Calculated properties

According to r2SCAN + SOC, mobile electrons in Ba3Sc2O5Se (P4/mmm, No. 123) has a Seebeck coefficient α for a doping density of 1e+18/cm³ at 900 K of -610 μV/K, a Seebeck coefficient α for a doping density of 1e+19/cm³ at 900 K of -414 μV/K, a Seebeck coefficient α for a doping density of 1e+20/cm³ at 900 K of -227 μV/K and a Seebeck coefficient α for a doping density of 1e+21/cm³ at 900 K of -79 μV/K. At the r2SCAN + SOC level, p-type conduction in CdZnO2 (P-4m2, No. 115) (remark: The undoped crystal's own electrons and holes change the coefficient by 10 μV/K or more up to 10¹⁹ per cm³ at 600 K and up to 10²⁰ at 900 K, and the second set's often at heavier doping and lower temperature too. Those values, of which some even have their sign reversed, hang on the gap, and on giving electrons and holes the same relaxation time. r2SCAN usually makes a gap too narrow. HSE06 gives these bands a gap of 1.44 eV) shows a Seebeck coefficient α for a doping density of 1e+18/cm³ at 900 K of -151 μV/K, a Seebeck coefficient α for a doping density of 1e+19/cm³ at 900 K of -31 μV/K, a Seebeck coefficient α for a doping density of 1e+20/cm³ at 900 K of 376 μV/K and a Seebeck coefficient α for a doping density of 1e+21/cm³ at 900 K of 228 μV/K. At the HSE06 + SOC level, p-type conduction in rhombohedral GaF3 (remark: The holes are so heavy that they may hop rather than move in bands, which the calculation assumes) shows a Seebeck coefficient α for a doping density of 1e+18/cm³ at 900 K of 945 μV/K, a Seebeck coefficient α for a doping density of 1e+19/cm³ at 900 K of 747 μV/K, a Seebeck coefficient α for a doping density of 1e+20/cm³ at 900 K of 549 μV/K and a Seebeck coefficient α for a doping density of 1e+21/cm³ at 900 K of 350 μV/K. At the r2SCAN + SOC level, mobile electrons in GaN shows a Seebeck coefficient α for a doping density of 1e+18/cm³ at 900 K of -425 μV/K, a Seebeck coefficient α for a doping density of 1e+19/cm³ at 900 K of -234 μV/K and a Seebeck coefficient α for a doping density of 1e+20/cm³ at 900 K of -85 μV/K.